| Crystal | Symmetry | System | Method | Result |
|---|---|---|---|---|
| CaZn2TeO6 | R3, rhombohedral | aluminum on the zinc site (site 1 of 2), substituted fraction x = 1/8 | GGA-PBEsol | theoretical ε(lowest unoccupied) − ε(highest occupied) 0.000 eV |
| Gd2CuS2Te2O14 | P-1 | neutral O vacancy (site 3 of 7), 42-atom cell | DD-RSH-CAM | theoretical ε(lowest unoccupied) − ε(highest occupied) 6.030 eV; net magnetic moment of the simulation cell (spin only) 30 Bohr magnetons; largest single-site spin moment (m_max) 6.984 Bohr magnetons |
| SnTaO3 | C2 | - | r2SCAN+SOC | theoretical ε(lowest unoccupied) − ε(highest occupied) 0.016 eV |
| CsZn4As3 | P4/mmm, tetragonal | - | PBEsol+D3 | theoretical ε(lowest unoccupied) − ε(highest occupied) 0.000 eV |
| TaTe2Br2 | C2/m, monoclinic | antimony on the tellurium site (4-fold site), substituted fraction x = 1/16 | r2SCAN+rVV10 | theoretical ε(lowest unoccupied) − ε(highest occupied) 0.000 eV |
| kesterite Cu2ZnSnS4 | - | tellurium on the sulfur site, substituted fraction x = 1/16 | GGA-PBEsol | theoretical ε(lowest unoccupied) − ε(highest occupied) 0.073 eV |
| SiS2 | P21/c, monoclinic | iodine on the sulfur site (site 2 of 2), substituted fraction x = 1/24 | RS-DDH | theoretical ε(lowest unoccupied) − ε(highest occupied) 2.174 eV; net magnetic moment of the simulation cell (spin only) 1 Bohr magnetons; largest single-site spin moment (m_max) 0.246 Bohr magnetons |
| Sn2GeSi5 | P3m1, trigonal | antimony on the germanium site (site 2 of 2), substituted fraction x = 1/6 | HSE | theoretical ε(lowest unoccupied) − ε(highest occupied) 0.000 eV |
| Si2GeSn | Ama2, orthorhombic | - | HSE | theoretical ε(lowest unoccupied) − ε(highest occupied) 0.049 eV |
| AgC2N3 | Pnma, orthorhombic | arsenic on the carbon site (site 2 of 2), substituted fraction x = 1/16 | HSE | theoretical ε(lowest unoccupied) − ε(highest occupied) 1.505 eV; net magnetic moment of the simulation cell (spin only) 1 Bohr magnetons; largest single-site spin moment (m_max) 0.521 Bohr magnetons |
| Y3Sc4N7 | I4mm, tetragonal | oxygen on the nitrogen site (site 7 of 7), dopant: O, 14.3% | r2SCAN+D3(BJ) | theoretical ε(lowest unoccupied) − ε(highest occupied) 0.000 eV |
| HfFeIrGa | F-43m, cubic | cobalt on the iridium site, substituted fraction x = 1/8 | DFT-LDA | theoretical ε(lowest unoccupied) − ε(highest occupied) 0.000 eV |